First-principles data

RPBE run on Ta diffusion along the coincidence interface of Rh(111) with Ti-terminated TiN(111), matched at 16:13 surface cells, rotated by 13.9°, TiN strained by -0.4% and -0.4% (remark: the same calculation in r2SCAN missed its lab check; an idealized interface; metastable, as the host can rebuild around the defect) finished: energy of the pair of substitutional Ta and a vacancy on Rh sites above the most stable state of Ta there = 1.24 eV